According to r²SCAN+rVV10, FrH2I (Pmmn, no. 59) has a b-axis hole effective mass of 1.6 m_e, a hole effective mass along a of 2.1 m_e and a hole effective mass along [001] of 3.2 m_e.
According to r²SCAN+rVV10, RbIO2Cl2 (Cmcm, no. 63) has an average QTAIM charge of Rb of 0.89 e, an average QTAIM charge of I of 2.43 e, an average QTAIM charge of Cl of -0.57 e and an average QTAIM charge of O of -1.08 e.
According to r2SCAN, Ti2Ga (P63/mmc, no. 194) has a resistivity–mean free path product along the worst axis of 33.8 ×10⁻¹⁶ Ω m² and a current spin polarization of -10 %.
According to r²SCAN+rVV10, Hg3Ga2I2 (P2/m, no. 10) has a nearest-neighbour Hg–Ga distance of 2.61 angstrom and a nearest-neighbour Ga–I distance of 2.83 angstrom.
At the r2SCAN level, Sc3Te (P4/mmm, no. 123) shows a Drude plasma frequency of 2.91 eV, an RMS Fermi velocity of 2.92 ×10⁵ m/s, a ρλ of 19.5 ×10⁻¹⁶ Ω m², a minimum plasma frequency of 2.52 eV, a highest plasma frequency ωp in any direction of 3.55 eV and a resistivity scaling figure of merit ρλ for the best axis of 14.2 ×10⁻¹⁶ Ω m².
At the r2SCAN level, Mg6PtBi2 (P-62m, no. 189) shows a 5d orbital population per Pt atom (occupied states) of 9.5, an occupied Pt 5d band center relative to the Fermi level of -3.32 eV, a 6s orbital population per Bi atom (occupied states) of 1.9, an occupied Bi 6s band center relative to the Fermi level of -11.07 eV, a 6p orbital population per Bi atom (occupied states) of 4.7 and an occupied Bi 6p band center relative to the Fermi level of -2.57 eV.
According to r2SCAN, Cu2PaF8 (I-42m, no. 121) has a nearest-neighbour Cu–F distance of 2.01 angstrom and a nearest-neighbour Pa–F distance of 2.16 angstrom.
According to r2SCAN, MnTa4C2S4 (P2/m, no. 10) has a nearest-neighbour Ta–C distance of 2.19 angstrom and a nearest-neighbour Mn–S distance of 2.50 angstrom.
At the r2SCAN level, CaIrF6·2H2O (P21/c, no. 14) shows a nearest-neighbour O–H distance of 0.97 angstrom, a nearest-neighbour H–F distance of 1.70 angstrom, a nearest-neighbour Ir–F distance of 1.91 angstrom and a nearest-neighbour Ca–F distance of 2.29 angstrom.
At the r2SCAN level, Pd2InS3 (P-3m1, no. 164) shows a lightness in the CIE L*a*b* color space of 72, a CIELAB a* of 1, a CIE 1976 b* coordinate of -6 and a CIELAB chroma C* of 6.
At the r2SCAN level, ZnAs2 (P43212, no. 96) shows an elastic constant C11 of 99.2 GPa, an elastic constant C12 of 46.9 GPa, an elastic constant C13 of 39.5 GPa, an elastic constant C33 of 103 GPa, an elastic constant C44 of 36.4 GPa and an elastic constant C66 of 51.7 GPa.
According to r²SCAN+U, LiCeTiO4 (P4/nmm, no. 129) has a local magnetic moment on Ce of 0.93 μB.